Formula	Symmetry	System	Method	Result
rhombohedral ordered Hf₀.₇₅Ti₀.₂₅O₂	No. 166	pressurized to 16 GPa	HSE06	change in volume -5.020 %
tetragonal Bi₂VAsO₈	No. 82	-	r2SCAN	density 7.310 g/cm³; mean distance to the nearest neighbour 1.837 Å; lattice constant a 5.119 Å; lattice constant c 11.65 Å; mean distance from the Bi site to its 8 nearest neighbours 2.457 Å